DFT results

hexagonal La1 Mg1 Zn1 (P$\bar{6}$2m), (10$\bar{1}$0) surface plane, 6.4-Å-thick slab / HSE06 hybrid DFT (remark: doubtful) / density of states within about 0.2 eV of the Fermi level: 0.837 states/eV per atom
monoclinic Ge7 S1 Se2 Te4 (Cm) / DD-RSH-CAM+SOC / calculated widest gap near the Fermi level: 0.367 eV / calculated gap between filled and empty levels: 0.367 eV